Simulation summary

* MnAs in Pnma, (001) surface, 11.9 Å film: r2SCAN (remark: doubtful: it includes the strain energy of another functional's geometry) E_surf 0.8 J/m^2